{"formula": "4H-silicon carbide", "case": "Siᵢ defect, polytype: 4H, defect charge: +1, total spin: 1/2, approx. defect point group: C1", "xc": "HSE06 hybrid DFT", "remark": "this charge is never the stable one; probably depends on the cell's size; sensitive to the k-mesh", "combined contribution of all carbon atoms to the net spin magnetisation [electrons]": 0.26, "combined contribution of all silicon atoms to the net spin magnetisation [electrons]": 0.74}